CoMnN2 (R3m, No. 160) by r2SCAN+DMFT at 600 K, paramagnetic -> paramagnet's gap by DMFT 0.0 eV
Th2OsSn (Fm-3m, No. 225), (2 1 0) surface plane by r2SCAN+rVV10 (remark: perhaps lowered by a distortion) -> surface energy 0.50 J/m2
TiV2O4 (Imma, No. 74), start: r²SCAN+U by spin-polarised G0W0 from r2SCAN+U -> margin from the conduction edge up to the lowest empty d level by G0W0 from r2SCAN+U 0.00 eV
Ba3Ti4O9 (C2, No. 5) by r2SCAN+U -> bulk modulus 132 GPa